According to hybrid DFT (HSE06), Sr2LuInTe4 in P2/m has a mean atomic volume of 35 Å^3/atom.
At the DFT (PBEsol) level, BaSrMg5Ag5 in Pmmm shows a mean atomic volume of 23 Å^3/atom.
At the DFT (r2SCAN) level, MnRh5Co2 in I4/mmm (remark: doubtful) shows a mean atomic volume of 13 Å^3/atom.
At the DFT (PBEsol) level, LiGeBiSe3 in P3m1 (P3m1 order with 50% unlike pairs) shows a mean atomic volume of 23 Å^3/atom.
According to DFT (PBEsol), NaCaYF6 in P3 has a mean atomic volume of 12 Å^3/atom.
According to r2SCAN+D4, Mg2Cd3Te5 in I-4m2 has a mean atomic volume of 34 Å^3/atom.
At the DFT (PBEsol) level, stannite Cu2ZnSiTe4 in I-42m (+1.5% biaxial strain in the (110) plane) shows a mean atomic volume of 26 Å^3/atom.
At the r2SCAN+rVV10 level, xenon in Im-3m (at 1.5 GPa) shows a mean atomic volume of 48 Å^3/atom.